Simulation summary

DFT (r2SCAN) run on Ba4YBi3O12 in Im-3m finished: Ba 5p electron count per atom (filled states) = 5.9, mean energy of the filled barium 5p states measured from the Fermi level = -12.69 eV, Y 4d electron count per atom (filled states) = 1.3, mean energy of the filled yttrium 4d states measured from the Fermi level = -3.70 eV, Bi 6s electron count per atom (filled states) = 1.2, mean energy of the filled bismuth 6s states measured from the Fermi level = -9.34 eV
DFT (r2SCAN) run on Ba6NiPdAu2 in #146 finished: Au 5d electron count per atom (filled states) = 9.8, mean energy of the filled gold 5d states measured from the Fermi level = -4.75 eV
DFT (r2SCAN) run on NH6AsO4 in I-42d finished: As 4p electron count per atom (filled states) = 1.2, VBM-referenced center of mass of the occupied As 4p partial DOS = -4.03 eV, O 2p electron count per atom (filled states) = 5.0, VBM-referenced center of mass of the occupied O 2p partial DOS = -1.82 eV
r2SCAN+U run on ZnCoP2O7 in P21/c finished: O 2p electron count per atom (filled states) = 5.1, VBM-referenced center of mass of the occupied O 2p partial DOS = -3.73 eV